DFT (PBEsol) gives CdMnTe₂ (112̄0) (space group #156) (6.8 Å film) (remark: not the ground state) an average nearest-neighbor distance of 2.686 Å, a geometric slab thickness excluding atomic radii of 4.961 Å and a smallest interatomic separation of 2.638 Å. PBE+D3(BJ) gives 1T-HfSe₂ (remark: doubtful: the gap is so narrow that the bands may be inverted) a reciprocal of the direction-averaged inverse hole effective mass of 0.370 m_0.